formula	symmetry	system	method	result
LiBeAs	No. 129	(100)-plane biaxial strain: +1.5%	WC	calculated band gap 0.90 eV
Co5As	No. 65	-	WC	net moment 0.98 μB/atom
CsKPbF6	No. 156	(0001)-plane biaxial strain: -1%	r2SCAN	calculated band gap 4.40 eV
RbAuS2	P4/mbm	-	r2SCAN	energy of formation -0.73 eV/atom